{"formula": "Sr3Ca3GeS8", "sg": "R-3m, #166", "xc": "rev-vdW-DF2", "average volume per atom [A^3/atom]": 26.0}